HSE06 hybrid DFT gives an O dangling bond (backed by one Si) with added H near the interface of SiO2 on Si(001) (model 4) (7.4 angstroms inside the SiO2 (amorphous) from interface 1) (remark: one site in one model; a lower structure may be missing; this method missed its lab check) an E(products) − E(reactants) for passivation by atom exchange with molecular H2, with ε_F at silicon midgap of -2.72 eV. LAK on r2SCAN geometries gives an O atom (bonded to 1 In, 1 Ga and 1 Zn; 3.25 Å from the defect) at interstitial H (charge -1; as a hydroxyl; nearest metals Ga at 2.6 Å, In at 2.7 Å, In at 2.7 Å, In at 2.9 Å and Zn at 3.0 Å) in low-density non-crystalline InGaZnO4 (mass density 5.24 g/cm³) (remark: such values missed their lab check; a learned potential made the glass; metals trap two of the electrons, and in HSE06 such forms are almost never as stable as charge +1; includes a lasting rearrangement of the glass) a ¹⁷O quadrupole coupling C_Q (eQV_zz/h) of 4.60 MHz. DD-r2SCAN predicts that Ge_Ti in anatase TiO2 [I4_1/amd] (lowest-energy configuration for each charge state) (remark: not checked against measurements) has a relaxation volume at charge +1, Fermi level at the top of the valence band of -0.7 Å3 and a ΔV_rel (q = +1, E_F = E_C) of -1.0 Å3. PBEsol + dilute-defect thermodynamics predicts that interstitial Si in CaSi [Cmcm] (remark: not checked against measurements) has an effective E_f of the defect in stoichiometric material at low T of 2.49 eV. r2SCAN meta-GGA predicts that interstitial H near the interface of monoclinic HfO2(001) on amorphous SiO2 (4.4 Å into the amorphous SiO2 from interface 2, bonded to 1 O at charge +1, bonded to 1 Si at charge -1, Fermi level at the VBM of monoclinic HfO2, against H2 molecules) (remark: one site in one model; its depth differs with its charge; not checked against measurements) has a formation energy (q = +1) of -1.48 eV. HSE06 hybrid DFT predicts that tetragonal (P42/nmc) HfO2 with La on 6.25% of the cation sites, Sc on 6.25% of the cation sites and compensating vacancies on 3.12% of the O sites (stress-free, one quasi-random Hf28La2Sc2O62 cell) (remark: not checked against measurements; the tetragonal cell is distorted, and is tetragonal only on average) has an ε_∞ (mean) of 4.39. LAK on r2SCAN geometries predicts that an O atom (bonded to 1 In and 2 Zn at 1.86 to 2.16 Å) in amorphous indium gallium zinc oxide with an atomic ratio of In:Ga:Zn = 1:3:6 (quenched sample no. 2, free of defects) (remark: such values missed their lab check; a learned potential made the glass) has a ¹⁷O quadrupole coupling C_Q (eQV_zz/h) of 3.40 MHz. scalar-relativistic CCSD(T) predicts that the K–Tc pair (neutral atoms, isolated) (head-on impact, CM-frame energies, lowest electronic state obtained) (remark: not checked against measurements; less sure, as one determinant describes the pair poorly) has a classical turning point at 1 eV of 2.245 Å. RPBE predicts that a Si dangling bond (backed by three C) near the interface of SiO2 on the polar faces of 4H-SiC (model 3) (0.6 Å into the 4H-SiC from interface 1, the Si face, (0001), of 4H-SiC against SiO2, total charge 0, reaction: Si• + H2 → Si-H + H) (remark: one path at one site in one model; the released atom ends up bonded, not free; the same calculation in HSE06 missed its lab check) has a reverse activation energy of 1.85 eV. HSE06 hybrid DFT predicts that Al_Sn in cassiterite (SnO2) (charge +1, spin 1, about C1 symmetry, nucleus: Sn with 6 O at 2.06 to 2.09 Å, 3.68 Å from the atom with the most spin) (remark: the isotropic part lacks core polarization) has a smallest-magnitude principal value of the ¹¹⁹Sn hyperfine tensor of 14.3 MHz, an intermediate-magnitude principal value of the ¹¹⁹Sn hyperfine tensor of 15.0 MHz and a largest-magnitude ¹¹⁹Sn A-tensor principal component of 15.3 MHz. optB88-vdW//r2SCAN+rVV10 predicts that the reaction OH* + PhCOOH → C7H5O2* + H2O (PhCOOH = benzoic acid) on methylated amorphous SiO2 (a model of SiOCH), with 2.8 Si-CH3 and 1.4 OH per nm² (1.45 nm² cell) (remark: r2SCAN+rVV10 missed its lab check on barriers; one patch of a glass that a learned potential made; the slab may have a lower form) has an activation energy from the adsorbed state of 1.08 eV and a ΔE_TS (vs. separated reactants) of 0.03 eV. r2SCAN+rVV10//rev-vdW-DF2 gives the reaction Ru(Me-amd)2(CO)2* → Ru(Me-amd)(CO)2* + Me-amd* on Ru(0001) precovered with 5.0 H per nm² (1.59 nm² cell, Me-amd: N,N'-dimethylacetamidinate) (remark: the same calculation in rev-vdW-DF2 missed its lab check on clean surfaces' barriers; the search may have missed a lower arrangement of the layer; DFT didn't follow the whole path; the clean surface's value is doubtful) a transition-state destabilization relative to the clean surface, both energies referenced to the gas (positive = less stable) of 0.08 eV.